Computed values

Formula & Symmetry & Method & Alloy formation enthalpy from the Cmce parent compounds Sr2SnO4 and Ba2SnO4 [meV per atom] \\
\hline
BaSr3Sn2O8 & Cm & r2SCAN meta-GGA & 10.88 \\